Calculated properties

self-consistent phonons (a learned potential corrected by PBEsol, on DFT's structure as the potential relaxed it when warm) predicts that cubic potassium hexafluoronickelate (K2NiF6) (Fm-3m) (temperature: 300) has a lowest static phonon frequency in the superlattice at 300 K (SCPH, PBEsol-corrected potential) of 35 1/cm, a static frequency of the softest cell-doubling phonon at 300 K (SCPH, PBEsol-corrected potential) of 44 1/cm, a static frequency of the lowest zone-center optical phonon at 300 K (SCPH, PBEsol-corrected potential) of 62 1/cm, a σ^A(300 K) from SCPH with the geometry optimized by a PBEsol-corrected ML potential of 0.25, an atomic volume at 300 K from SCPH with a PBEsol-corrected machine-learning potential of 15.51 Å³/atom and a vibrational free energy at 300 K (SCPH, PBEsol-corrected ML potential) of 4.3 meV atom⁻¹.
PBEsol, Reuss's bound at 300 K gives cubic La3MgO (Pm-3m) a Reuss-averaged bulk modulus at 300 K (PBEsol) of 59 GPa.